Calculated properties

* HfZr₃S₂Se₄Te₂, 2D form: optB88-vdW (remark: doubtful: it includes the strain energy of another functional's geometry) ΔEf -1.28 eV/atom
* monoclinic Fe₂Ni (C2/m, monoclinic): PET-OMat-S (machine-learned potential) ΔEf 0.01 eV/atom